DFT results

Formula; Symmetry; Functional; Result
TiMo3B8; P6/mmm; r2SCAN; incompressibility 301 GPa
Ag4MnO3S; P1; r²SCAN+rVV10; heat of formation -0.9 eV per atom
Cu5Cr2TiO8; C2/m; r²SCAN+U; incompressibility 157 GPa
Rb3Y2(AsO4)3; C2; a fit to the RPA's screening (on r²SCAN's bands); inverse screening length μ 1.36 Å⁻¹